Computed values

ωB97X-D3(BJ) predicts that gaseous CClBrI (name: bromochloroiodomethyl radical) has an interatomic distance d(C-Cl) of 1.694 Å, an interatomic distance d(C-Br) of 1.856 Å, an interatomic distance d(C-I) of 2.047 Å, a Br–C–Cl interatomic angle of 117 degrees, a Br–C–I interatomic angle of 119 degrees and a Cl–C–I interatomic angle of 119 degrees. ωB97X-D3(BJ) predicts that gaseous CClI (name: chloroiodomethylene) has an interatomic distance d(C-Cl) of 1.690 Å, an interatomic distance d(C-I) of 2.085 Å and a Cl–C–I interatomic angle of 110 degrees. ωB97X-D3(BJ) predicts that gaseous CClBr2I⁻ (doublet, anion of: dibromochloroiodomethane) has an interatomic distance d(C-Cl) of 1.755 Å, a central atom–ligand distance d(C–Br) of 1.929 Å, an interatomic distance d(C-I) of 2.756 Å, a bromine–carbon–bromine angle of 110 degrees, a Br–C–Cl interatomic angle of 110 degrees and a Br–C–I interatomic angle of 109 degrees. ωB97X-D3(BJ) gives the gas-phase reaction MoOCl4 + Si(OCH3)(OSiH3)3 → MoO(OSi(OSiH3)3)Cl3 + CH3Cl (second reactant: a molecular model of a methoxy group; surface modeled: silica) a d(C–Cl) of the new bond in the second product of 1.77 Å, a C–Cl Mayer bond order in the second product (new bond) of 0.97 and a Hirshfeld charge of the carbon atom in the second product of -0.08 e.